Calculated properties

| Compound | Symmetry | System | Theory | Volume [Å³ per atom] |
|---|---|---|---|---|
| P$_2$O$_2$S | P-3m1 | - | PBEsol | 14 |
| Pb$_3$SrS$_4$ | R-3m | - | HSE06 | 27 |
| PbSnSi$_2$O$_8$ | Cmmm | - | PBEsol | 10 |
| Ga$_3$In$_3$Sb$_2$P$_4$ | Cm | - | r²SCAN | 26 |
| Pt$_4$CrV | Pmmm | - | SevenNet-l3i5 (machine-learned potential) | 15 |
| Rb2NaInF6 | Fm-3m | - | HSE06 | 17 |
| HfCo$_2$Si$_2$ | I4/mmm | +0.75% biaxial strain in the (100) plane | CHGNet 0.3.0 (machine-learned potential) | 13 |
| Ba$_4$SbI$_4$Cl | Immm | - | PBEsol0+SOC | 44 |